First-principles data

When Sc5O2 in No. 15 is calculated with LDA, the DOS near E_F (about ±0.4 eV) is 1.094 states/eV per atom.
When CuSe in Cmcm is calculated with r²SCAN, the DOS near E_F (about ±0.4 eV) is 0.405 states/eV per atom.
We ran HSE03 on Sr2Ga2Al in No. 12 and found that its DOS near E_F (about ±0.4 eV) is 0.432 states/eV per atom.
We ran PBEsol+SOC on α-YC2 and found that its DOS near E_F (about ±0.4 eV) is 0.260 states/eV per atom.
When CdPd8Te6 in No. 6 (pair in the middle configuration) is calculated with HSE12s, the DOS near E_F (about ±0.4 eV) is 0.372 states/eV per atom.
We ran optB88-vdW on PtPd12Bi3 in P4/mmm and found that its DOS near E_F (about ±0.4 eV) is 0.771 states/eV per atom.
We ran r²SCAN on Sr2Pd4P3Sb in No. 115 and found that its DOS near E_F (about ±0.4 eV) is 0.466 states/eV per atom.
When La3Ag3In in No. 2 is calculated with HSE, the DOS near E_F (about ±0.4 eV) is 0.826 states/eV per atom.
When Ti2Ni2Cu2InAl in No. 115 is calculated with HSE, the DOS near E_F (about ±0.4 eV) is 0.355 states/eV per atom.
We ran vdW-DF2 on an Au_Ag center in Ba3Ag2 in No. 148 (1 out of 12) and found that its DOS near E_F (about ±0.4 eV) is 1.008 states/eV per atom.
When VPt3 in P63/mmc is calculated with GGA-PBEsol, the DOS near E_F (about ±0.4 eV) is 1.081 states/eV per atom, the spin polarization ratio near the Fermi energy is 10.20 % and the largest on-site spin moment is 0.355 Bohr magnetons. Experiment gives VPt3 (phase not stated) an ordered moment of 1 μB (for V, 1.7 K, atomically ordered).
When Ta2Nb4CN5 in P-6m2 is calculated with r²SCAN, the DOS near E_F (about ±0.4 eV) is 0.280 states/eV per atom.